Simulation summary

| Formula | Space group | System | Theory | Remark | Result |
|---|---|---|---|---|---|
| decomposition AlCl2F* → AlClF* + Cl* over Al-terminated γ-TiAl(110) | - | - | RPBE//rev-vdW-DF2 | this method puts whole depositions too far uphill | reaction energy (each species adsorbed separately) 0.21 eV |
| clean Ir(111) | - | surface Ir atom (bonded to 9 Ir, and to O of the adsorbate; 0.1 Å above the adsorbate-free surface's top heavy atom; one of 2 alike) beside intact adsorbed HCHO, coverage 0.98 per nm² | PBEsol ΔSCF on r2SCAN+rVV10 geometries | at best metastable, as a reacted form is lower | core-level Ir 4f7/2 binding energy (from the Fermi level, calibrated to one measured line) 60.59 eV; core-level Ir 4f7/2 binding-energy shift (relative to the substrate's own line) -0.22 eV |
| amorphous SiO2 with 4.1 OH per nm² | - | reaction [C6H4N3]* + HfCp(NMe2)3 → NMe2* + [C6H4N3]Hf(C5H5)(NMe2)2 (HfCp(NMe2)3 = (cyclopentadienyl)tris(dimethylamido)hafnium) at a full inhibitor layer of benzotriazole (bound by benzotriazole + OH* → C6H4N3* + H2O; 2.1 per nm²), 1.45 nm² cell | optB88-vdW//r2SCAN+rVV10 | not checked against measurements; one patch of a glass that a learned potential made; the slab has a lower form | reaction energy (from the separated reactants to the adsorbed products) -1.65 eV |
| wolfram (W) | Im-3m | W-site Os impurity at the screw dislocation (b = 1/2⟨111⟩), Burgers vector 1/2⟨111⟩, line along ⟨111⟩, one defect per 8.2 Å of line | PBEsol | the same calculation in r2SCAN missed its lab check | binding energy to the dislocation (positive if they attract) 0.66 eV |